Calculated properties

r²SCAN ΔSCF on HSE06 geometries run on bilayer of a-HfO2 on top of a-SiO2, Hf atom (bonded to 6 O at 2.03 to 2.22 Å; 4.9 Å from the defect's centre; 3.2 Å into the amorphous HfO2 from the interface) at interstitial O (charge 0; 0.7 Å into the amorphous SiO2 from the interface) in a stack (remark: atoms' shifts narrowly missed their lab check; one small model of the interface; includes a wider rearrangement of the stack; atoms move off their sites; the frozen core made Hf's shifts 21% too large in test molecules) finished: Hf 4f core-level shift relative to the same atom in the defect-free structure = -0.04 eV